At the r²SCAN level, fluorine substituting for oxygen in amorphous indium gallium zinc oxide (In:Ga:Zn = 5:1:3) (charge -1, as a fluoride ion, with two electrons trapped near it, with F bonded to Zn at 2.19 Å, Zn at 2.20 Å, In at 2.25 Å, In at 2.42 Å) (remark: a learned potential made the glass; in a larger cell the conduction band may take its electrons) shows an ω_max of the defect (harmonic, host fixed) of 278 1/cm and an atoms-in-molecules (AIM) charge on that fluorine atom of -0.81 e. At the r²SCAN level, nitrogen substituting for oxygen in amorphous indium gallium zinc oxide (In:Ga:Zn = 2:1:1) (charge -1, as a nitride ion, with N bonded to Ga at 1.86 Å, Zn at 1.98 Å, In at 2.12 Å, In at 2.24 Å) (remark: a learned potential made the glass) shows an ω_max of the defect (harmonic, host fixed) of 719 1/cm and an atoms-in-molecules (AIM) charge on that nitrogen atom of -1.55 e. According to r²SCAN, F on O's site in amorphous InGaZnO4 (cooled at 3 K/ps) (charge +1, as a fluoride ion, with F bonded to Zn at 2.04 Å, Ga at 2.25 Å, In at 2.25 Å) (remark: a learned potential made the glass) has an ω_max of the defect (harmonic, host fixed) of 366 1/cm and an atoms-in-molecules (AIM) charge on that fluorine atom of -0.80 e. According to r²SCAN, amorphous indium gallium zinc oxide (In:Ga:Zn = 4:2:3 in atomic ratio) with interstitial oxygen (charge -2, as an oxide ion, with O bonded to Ga at 1.81 Å, Zn at 1.90 Å, In at 2.12 Å) (remark: a learned potential made the glass) has an ω_max of the defect (harmonic, host fixed) of 644 1/cm and an atoms-in-molecules (AIM) charge on that oxygen atom of -1.28 e. According to r²SCAN, nitrogen substituting for oxygen in amorphous indium gallium zinc oxide (In:Ga:Zn = 3:1:1) (charge -1, as a nitride ion, with N bonded to Ga at 1.86 Å, Zn at 1.98 Å, In at 2.18 Å, In at 2.27 Å) (remark: a learned potential made the glass) has an ω_max of the defect (harmonic, host fixed) of 664 1/cm and an atoms-in-molecules (AIM) charge on that nitrogen atom of -1.55 e. According to r²SCAN, F on O's site in amorphous In-Ga-Zn oxide (In:Ga:Zn = 1:4:1) (charge +1, as a fluoride ion, with F bonded to Ga at 1.96 Å, In at 2.20 Å, Zn at 2.24 Å) (remark: a learned potential made the glass) has an ω_max of the defect (harmonic, host fixed) of 395 1/cm and an atoms-in-molecules (AIM) charge on that fluorine atom of -0.78 e. At the r²SCAN level, amorphous indium gallium oxide (1:1 In:Ga) with one O replaced by N (charge -1, as a nitride ion, with N bonded to Ga at 1.95 Å, Ga at 1.99 Å, In at 2.14 Å, In at 2.28 Å) (remark: a learned potential made the glass) shows an ω_max of the defect (harmonic, host fixed) of 612 1/cm and an atoms-in-molecules (AIM) charge on that nitrogen atom of -1.57 e. According to r²SCAN, oxygen interstitial (O_i) in amorphous In-Ga oxide with In:Ga = 1:2 (charge -2, as an oxide ion, with O bonded to Ga at 1.94 Å, Ga at 1.95 Å, In at 2.08 Å) (remark: a learned potential made the glass) has an ω_max of the defect (harmonic, host fixed) of 568 1/cm and an atoms-in-molecules (AIM) charge on that oxygen atom of -1.28 e. At the r²SCAN level, one added water molecule (whole or as two hydroxyls) in amorphous Ga-Zn oxide (Ga:Zn = 5:1) (charge 0, as two hydroxyls, with O bonded to Ga at 1.91 Å, Zn at 2.08 Å, and O bonded to Ga at 1.95 Å, Zn at 2.08 Å, Ga at 2.09 Å) (remark: a learned potential made the glass) shows an ω_max of the defect (harmonic, host fixed) of 3761 1/cm and a Bader charge averaged over those O atoms of -1.27 e. At the r²SCAN level, nitrogen substituting for oxygen in amorphous indium gallium zinc oxide (In:Ga:Zn = 1:1:4) (charge -1, as a nitride ion, with N bonded to Zn at 2.00 Å, Zn at 2.00 Å, Zn at 2.03 Å, Zn at 2.07 Å, Zn at 2.15 Å) (remark: a learned potential made the glass) shows an ω_max of the defect (harmonic, host fixed) of 561 1/cm and an atoms-in-molecules (AIM) charge on that nitrogen atom of -1.55 e. According to r²SCAN, Cl on O's site in amorphous In-Ga-Zn oxide (In:Ga:Zn = 2:2:1) (charge +1, as a chloride ion, with Cl bonded to Ga at 2.28 Å, In at 2.69 Å) (remark: a learned potential made the glass) has an ω_max of the defect (harmonic, host fixed) of 277 1/cm and an atoms-in-molecules (AIM) charge on that chlorine atom of -0.65 e. At the r²SCAN level, a single Cl-for-O substitution in amorphous-phase Ga2O3 (charge -1, as a chloride ion, with two electrons trapped near it, with Cl bonded to Ga at 2.22 Å) (remark: a learned potential made the glass; the ion has left its site, so it's more like an interstitial near a neutral vacancy) shows an ω_max of the defect (harmonic, host fixed) of 320 1/cm and an atoms-in-molecules (AIM) charge on that chlorine atom of -0.66 e.